DFT results

Compound; Space group; System; experiment; Theory; Result
LaSc₂S₄Br; P4/mmm; +4.5% shear strain between [001] and [100]; -; GGA-PBEsol; lowest zone-center optical phonon frequency (negative if imaginary) 18.74 cm^-1
AlCl₃; C2/m; -; refractive index 1.56 (at 589 nm); PBE+D3(BJ); "lowest zone-center optical phonon frequency (negative if imaginary) 113.2 cm^-1; average electronic part of the relative permittivity 3.103; n∞ (orientational average) 1.761"
SnCl₄; C2/c; -; -; PBE+D3(BJ); "lowest zone-center optical phonon frequency (negative if imaginary) 53.79 cm^-1; average electronic part of the relative permittivity 3.451; n∞ (orientational average) 1.858"
AlB2-type TaB₂; P6/mmm; -0.75% biaxial strain in the (0001) plane; -; GGA-PBE; lowest zone-center optical phonon frequency (negative if imaginary) 405.4 cm^-1
α2-Ti₃Ga; -; +1.5% biaxial strain in the (0001) plane, other dimensions held; -; PET-OMat-S (machine-learned potential); lowest zone-center optical phonon frequency (negative if imaginary) 77.26 cm^-1
AgSbI4; P3m1; -; -; DFT-LDA; lowest zone-center optical phonon frequency (negative if imaginary) 21.48 cm^-1
ZrTe₂; -; ultrathin sheet, +1% uniaxial strain along a shortest lattice vector; -; GGA-PBE; lowest zone-center optical phonon frequency (negative if imaginary) 95.25 cm^-1
InGaN2; P3m1; -; -; PET-OMAD-S (machine-learned potential); lowest zone-center optical phonon frequency (negative if imaginary) 100.3 cm^-1
delta′-NbN; P6₃/mmc; -; -; r2SCAN meta-GGA; lowest zone-center optical phonon frequency (negative if imaginary) 176.7 cm^-1
Sr₄MgZr₃O₁₀; I4̄m2; -; -; CHGNet 0.3.0 (machine-learned potential); lowest zone-center optical phonon frequency (negative if imaginary) -102.5 cm^-1
wurtzite SiGe; -; -2.25% uniaxial strain along [1-100]; -; GGA-PBEsol; lowest zone-center optical phonon frequency (negative if imaginary) 66.65 cm^-1
ZrNbN₂; P6̄m2; -; -; PET-OMat-S (machine-learned potential); lowest zone-center optical phonon frequency (negative if imaginary) 160.2 cm^-1
NiBr₂; R3̄m; +2.4% biaxial strain in the (0001) plane; -; PBE+D3(BJ); lowest zone-center optical phonon frequency (negative if imaginary) 101.5 cm^-1
wurtzite InSb; -; +3% biaxial strain in the (11-20) plane, other dimensions held; -; GGA-PBE; lowest zone-center optical phonon frequency (negative if imaginary) 33.50 cm^-1
ZnCl₂; -; ultrathin sheet, -2% biaxial strain in its plane; -; GGA-PBE; lowest zone-center optical phonon frequency (negative if imaginary) 113.2 cm^-1
YOI; P4/nmm; -; -; PBE+D3(BJ); "lowest zone-center optical phonon frequency (negative if imaginary) 55.23 cm^-1; average electronic part of the relative permittivity 4.938; n∞ (orientational average) 2.222; linear birefringence (e-ray index minus o-ray index) -0.192"